Computed values

With r²SCAN+rVV10, we obtain for trigonal MoBS₃ [P3̄m1] a total magnetic moment per atom of 0.00 μB/atom.

Calculations on tetragonal Cs₂KMnCl₆ [I4/mmm] with r²SCAN+U+rVV10 yield a heat of formation of -1.93 eV per atom.

With LDA, we obtain for trigonal Sc₂Zr₃Co₁₃ [P3m1] a density of 8.51 g/cc and an electronic density of states at the Fermi level N(EF) of 1.40 per eV per atom.

With r²SCAN, we obtain for fergusonite lanthanum niobate [C2/c] a density of 5.85 g/cc, an E_compound − E_competing phases of -97 meV per atom and a cohesive energy (E_coh) of 7.05 eV per atom. When it is measured, the density is 5.906 g/cm³ (monoclinic, powder, X-ray density, XRD unit cell).